Simulation summary

Crystal	Symmetry	Case	Functional	Remark	Result
O vacancy near the Si(001)/SiO2 boundary (model no. 2)	-	5.0 Å into the amorphous SiO2 from interface 1, total charge 0, reaction: Si-Si + H2O → Si-OH + H-Si	RPBE	one path at one site in one model; may include a change elsewhere in the stack; not checked against measurements	forward activation energy 1.47 eV; barrier height for the reverse reaction 2.58 eV; ΔE = E_final − E_initial -1.11 eV
model SiOCH: methylated a-SiO2, 2.8 Si-CH3 nm⁻², 1.4 OH nm⁻²	-	reaction Ru(tmm)(CO)3 → Ru(tmm)(CO)2* + CO (Ru(tmm)(CO)3 = tricarbonyl(trimethylenemethane)ruthenium) at a full inhibitor layer of butylphosphonic acid (bound by BuPO3H2 + OH* → PC4H10O3* + H2O; 0.7 per nm²), slab cell with a surface area of 1.45 nm²	r²SCAN+rVV10	not checked against measurements; one patch of a glass that a learned potential made; the slab may have a lower form	apparent barrier (transition state vs. separated reactants) 1.30 eV; reaction barrier from the adsorbed state 1.90 eV; transition-state destabilization by the inhibitor (positive if raised), inhibited minus uninhibited surface at their respective best sites 0.10 eV; final-state energy with products adsorbed, relative to reactants at infinite separation 1.22 eV; overall energy change of reaction from isolated reactants to isolated products 1.39 eV
acid ionization [MoO2(H2PO4)2(H2O)2](aq) ⇌ H⁺(aq) + [MoO2(H2PO4)2(OH)(H2O)]⁻(aq)	-	ligand, in any protonation state: phosphate	LC-ωPBE-D3(BJ)/SMD//B3LYP-D4 with no outer waters and a literature proton hydration energy	the same calculation in ωB97M-V/SMD missed its lab check; the method's mean absolute error on like measurements is 4.1 log units	−log Ka at 25 °C -3.6
(101)-twinned MnP-type NiSi with Si replaced by Cl at the twin boundary	-	0.99 solutes per nm² of boundary	PBEsol + Landauer transport	the same calculation in r2SCAN missed its lab check on pure metals' clean boundaries; a lower structure may exist; may not be converged	additional specific resistance due to the solute 0.39 fΩ m²; specific resistance 2.00 fΩ m²; electron reflection coefficient R (mean) 55.8 %; Landauer conductance per unit area 0.2792 ×10¹⁵ S/m²
the aqueous cleavage of the Si-N bond of Si(NHSiH3)2F-NHSiH3 (a cluster model of silicon nitride) by H2PO4⁻	-	3 further explicit waters, etchant at 1 mol/L, associative path	r²SCAN-D4/SMD//B3LYP-D4	this method missed its lab check	product-complex free energy at 25 °C, referenced to the free reactants -16.0 kJ mol⁻¹
D019 Mg0.25Cd0.75	-	structure optimized with r2SCAN	HSE06	-	G/A (ballistic) across (0001) 0.538 ×10¹⁵ S/m²; G/A (ballistic) across (10-10) 0.536 ×10¹⁵ S/m²; G/A (ballistic) across (11-20) 0.548 ×10¹⁵ S/m²; G/A (ballistic) across (10-11) 0.559 ×10¹⁵ S/m²
Ga-Zn-O in the amorphous phase (Ga:Zn at. ratio 2:1)	-	O atom (bonded to 1 Ga and 2 Zn at 1.81 to 2.01 Å), quenched sample no. 2, free of defects	HSE06 on r²SCAN geometries	such values missed their lab check; a learned potential made the glass	C_Q(¹⁷O) 3.50 MHz
zinc-blende Ge0.5Si0.5	F-43m	Ca_Ge, ordered model, q = -2, Ca relaxed off-site, without phonon–carrier scattering	HSE06 (partly with r²SCAN force constants) + T-matrix and Boltzmann transport	the same calculation in r2SCAN missed its lab check on dopants that give free carriers; rough, as it's largely extrapolated to long waves; from a small supercell, whose images affect the defect strongly; the real, disordered material conducts heat much less well	κL at 300 K with 1 × 10²¹ defects/cm³ 10.7 W m-1 K-1
Zr	P63/mmc	N on an interstitial site at the deformation-type I2 stacking fault on (0001)	RPBE on r²SCAN geometries	not checked against measurements	segregation energy at the lowest-energy site in the fault (negative = bound) 0.000 eV
electron-impact ion-pair formation from gas-phase Zn(OH) giving Zn⁺ + OH⁻	-	-	r²SCAN-D4//ωB97X-D3(BJ)	not checked against measurements	Eth (thermochemical, 0 K) 9.74 eV
gaseous Ti(C13H14Si)(NMe2)2 (C13H14Si has SMILES c1c[cH-]c([Si]2(c3cc[cH-]c3)CCC2)c1)	-	from the crystal with space group P-1, 2 formula units per primitive cell, hypothetical packing copied from the Zr analogue	rev-vdW-DF2	-	dipole moment magnitude 0.52 D; mean Ti-N bond length 1.982 Å; mean Ti-C bond length 2.484 Å
diamond cubic Si	Fd-3m	Mg on Si's site, charge +1, spin 3/2, about Td symmetry, nucleus: Si with 4 Si at 2.35 to 2.36 Å, 7.73 Å from the atom with the most spin, mean of 12 alike	r²SCAN on HSE06 geometries	a mean over unlike nuclei or directions	net spin within the atom's Voronoi cell 0.016 electrons
IrH(PF3)* -> Ir(PF3)* + H* on IrSi(011) with Si termination, in the b < a < c setting	-	-	harmonic transition-state theory on optB88-vdW//rev-vdW-DF2	the same calculation in rev-vdW-DF2 missed its lab check on barriers	base-10 logarithm of the forward reaction rate constant in s⁻¹ at 200 °C 3.7; base-10 logarithm of the forward reaction rate constant in s⁻¹ at 300 °C 5.3; base-10 logarithm of the forward reaction rate constant in s⁻¹ at 400 °C 6.5; log10 of the reverse rate coefficient in s⁻¹ per surface site at 300 °C, for unit coverages of the reacting species 8.5
otherwise uncovered (10-10) surface of GaN	-	reaction Cl* + H* → HCl(g) (recombinative desorption) at two bonded surface atoms (Ga-Cl and N-H), lateral cell area of 1.32 nm²	r²SCAN+rVV10	not checked against measurements	overall reaction energy, products separated 3.18 eV
AlMe3 adsorbed on bare Cu(100)	-	coverage 0.99 per nm², intact	r²SCAN+rVV10	-	E_def,surf 0.14 eV; distortion energy of the adsorbate, E_dist,ads 1.04 eV; interaction term of the adsorption energy, with adsorbate and surface in their deformed geometries -2.58 eV; adsorption energy contribution from nonlocal vdW correlation -0.49 eV
gas-phase reaction GaEt3(OMe2) → GaEt3 + Me2O	-	-	CCSD(T)//PBE0-D3(BJ)	-	bond dissociation enthalpy at 298 K 55.4 kJ mol⁻¹
Ir(111), with a quarter layer of O in fcc hollows (2×2)	-	C atom (bonded to 3 H and C) of intact adsorbed EtSH, coverage 0.98 per nm²	r²SCAN ΔSCF on r²SCAN+rVV10 geometries	not checked against measurements	initial-state part of the C 1s shift (relative to C bonded to 3 H and C in gaseous EtSH, after adding the adsorbate-free surface's work function) 1.45 eV
NbAl3	I4/mmm	(213) surface, outer planes as cut: Al/Al/Al/Nb at depths of 0.0/0.4/0.7/1.1 Å, axes: 3.8 × 3.8 × 8.6 Å	rev-vdW-DF2	not checked against measurements	surface formation energy (at mid-range chemical potentials) 2.00 J m⁻²; surface formation energy (Al-poor limit) 2.14 J m⁻²; surface formation energy (Al-rich limit) 1.86 J m⁻²
unsupported 8-cation-layer ZrO2 (-111) slab cleaved from the monoclinic P21/c phase	-	double-sided H2O adsorption, 4 per side per 44 Å² cell	r²SCAN+rVV10	not checked against measurements; some molecules are loosely bound and turn easily; sensitive to the arrangement of H	average cation Bader charge in cation layer 1 (counted from the surface with the higher vacuum level) 2.68 e; average cation Bader charge in cation layer 2 (counted from the surface with the higher vacuum level) 2.68 e; average cation Bader charge in cation layer 3 (counted from the surface with the higher vacuum level) 2.68 e; average cation Bader charge in cation layer 4 (counted from the surface with the higher vacuum level) 2.68 e; average cation Bader charge in cation layer 5 (counted from the surface with the higher vacuum level) 2.68 e; average cation Bader charge in cation layer 6 (counted from the surface with the higher vacuum level) 2.68 e
the gas-phase oxidative addition Ru(dmbd)(CO)2 + CH3OH → RuH(CH3O)(dmbd)(CO)2	-	dmbd: 2,3-dimethylbutadiene	ωB97X-D3(BJ)	a species has a lower, rearranged form; the path may end in a higher isomer of the product	internuclear distance R(O-H) of the ruptured bond in the reaction product 3.69 Å; MBO(O···H) for the cleaved bond in the product 0.03; new Ru–O bond length in the product 2.12 Å; Mayer bond index for the Ru-O bond formed in the product 0.68; new Ru–H bond length in the product 1.61 Å; Mayer bond index for the Ru-H bond formed in the product 0.78
Ge	Fd-3m	interstitial Cu at the 30° Shockley partial, Burgers vector 1/6⟨112⟩, line along ⟨110⟩, glide plane (111), core structure: glide set, with its core atoms paired along the line, one defect per 16.1 Å of line	dielectric-dependent r²SCAN hybrid on r²SCAN geometries	the same calculation in r2SCAN missed its lab check in Si; an electronic state is unsure	binding energy to the dislocation (positive = attractive) for a mid-gap Fermi level, charge state -1 at the core and +1 in the bulk 0.55 eV
amorphous In-Ga-Zn oxide (In:Ga:Zn = 2:1:1)	-	O atom (bonded to 4 In at 2.10 to 2.33 Å), defect-free, quenched sample 3	r2SCAN	such values missed their lab check; a learned potential made the glass	C_Q(¹⁷O) 2.45 MHz; ηQ 0.57
beta-Ga2O3	C2/m	vacancy of O, charge +1, spin 1/2, on the O site with 3 Ga at a mean 1.91 Å, about Cs symmetry, nucleus: O with 4 Ga at 1.87 to 2.07 Å, 1.87 Å from the atom with the most spin	r²SCAN on HSE06 geometries	this charge is never the stable one; in a test radical the isotropic part was over 25% off the all-electron value	isotropic hyperfine interaction with the oxygen-17 nucleus -32.3 MHz; ¹⁷O anisotropic HFCC A_aniso (A∥ = A_iso + 2A_aniso) -6.04 MHz
Al–N bond scission in Al(OH)2(H2O)-NHAl(OH)2(H2O), a molecular model of AlN, via acidic hydrolysis with H3O⁺ in water	-	microsolvated by 3 additional H2O, c(etchant) = 1 mol/L, bond hydrolysis	LC-ωPBE-D3(BJ)/SMD//B3LYP-D4	this method missed its lab check; includes the metal's uptake of water; the metal may hold too few waters; forms with a further bridge, which can be much lower, were left out	G(reactant complex) − G(separated reactants) at 25 °C -24.4 kJ mol⁻¹; ΔGTS relative to the free reactants for Al–N bond scission at 25 °C 40.2 kJ mol⁻¹; product-complex free energy at 25 °C, referenced to the free reactants -57.9 kJ mol⁻¹
B20 CoSi	-	Sn_Co	PBEsol	not checked against measurements	V_rel 15.0 Å^3; biaxial strain coefficient of the formation energy, (001) plane, tensile strain positive -275 meV/%; slope of defect formation energy vs. axial tensile strain, uniaxial stress in the [100] direction -99 meV/%
anatase TiO2 with 1 Pb for Ti and 2 F for O in 8 formula units	-	lowest arrangement found, stress-free, space group P-42m, the ideal anatase cell's axes a ≤ b	PBEsol	the same calculation in r2SCAN+rVV10 missed its lab check	soft TO mode frequency for E ∥ a 66 cm-1; polar soft-mode frequency ωSM along b 66 cm-1; soft phonon frequency for polarization along c 102 cm-1; soft-mode fraction of the ionic dielectric constant along a 0.12; soft-mode fraction of the ionic dielectric tensor component ε_ion,bb 0.12; ratio of the soft-mode dielectric strength to the ionic permittivity along c 0.12
MoF6 adsorbed on W(110), with half a layer of O in threefold hollows (2×1)	-	coverage 0.88 per nm², reacted: split into MoF5 (on O and W) and F (on W), 1 Mo-F bond opened	vdW-DF2	not checked against measurements; other products may be lower	E_ads for reactive adsorption from the gas phase (negative if exothermic) -1.60 eV
O segregated to the Ir(111)/Ru(0001) coherent interface	-	one impurity atom per 0.77 nm², near-coincidence match of 1:1 surface cells, in-plane rotation 0°, misfit accommodated by straining the ruthenium 0.5% and 0.5%	RPBE	not checked against measurements; an idealized interface, with no sites tried inside the Ru	ΔE_seg for the most stable segregation site, bulk Ir substitutional reference (negative = attractive) -0.71 eV
clean (110)-oriented RuAl surface	-	Ru atom (bonded to 7 C, and to 2 Al of the surface) of intact adsorbed tricarbonyl(1,3-cyclohexadiene)ruthenium, adsorbed at a surface density of 1.00 × 10¹⁴ per cm²	PBEsol ΔSCF on r²SCAN+rVV10 geometries	not checked against measurements; less sure for a transition metal in a compound	core-level Ru 3d5/2 binding-energy shift (relative to Ru bonded to 7 C in gaseous Ru(chd)(CO)3, after adding the adsorbate-free surface's work function) -2.21 eV
oxygen vacancy with incorporated nitrogen near the interface between amorphous Al2O3 and the amorphous InGaZn4O7 beneath it	-	0.2 Å into the a-Al2O3 from interface 1	HISS	one site in one model; a nearby site is lower; a lower state of another sort isn't counted; not checked against measurements	detachment energy of nitrogen as a free atom, with the charge state staying at +1 3.70 eV
alpha-quartz GeO2	P3121	F_O, charge 0, spin 1/2, about C1 symmetry, nucleus: O with 2 Ge at 1.73 to 1.78 Å, 1.78 Å from the atom with the most spin	r²SCAN on HSE06 geometries	this charge is never the stable one	¹⁷O CQ -7.30 MHz; net spin within the atom's Voronoi cell 0.085 electrons
Mg/Hf co-doped rocksalt AlN with 25% Mg and 25% Hf on the cation sites	-	σ = 0, single SQS configuration, Al24Mg12Hf12N48	r²SCAN+rVV10	this method missed its lab check	total energy difference with respect to the wurtzite phase 12.1 meV per formula unit